At the HSE06 at r2SCAN's lattice level, the P<sub>Si</sub>-N<sub>O</sub> associate in zircon-type ZrSiO<sub>4</sub> (Cs-symmetric defect, net charge 0) shows a d(N–P) at the defect of 1.560 Å.